Computed values

We ran HSE06 ΔSCF on the mean line of the regular Ga atoms inside the GaAs in a stack of HfO2 on (110)-oriented GaAs (remark: one small model of the interface) and found that its Ga 2p binding energy relative to gas-phase GaCl3 (solid referenced to the GaAs valence band maximum, gas to the vacuum level) is -9.64 eV.